Calculated properties

Crystal, Symmetry, System, Method, Total magnetic moment per atom [μ_B/atom]
Mn5Li7O12, "P2/m, No. 10", (100) in-plane biaxial strain of -1%, HSE, 0.5
Sr2FeWSe6, Fm-3m, -, LDA, 0.4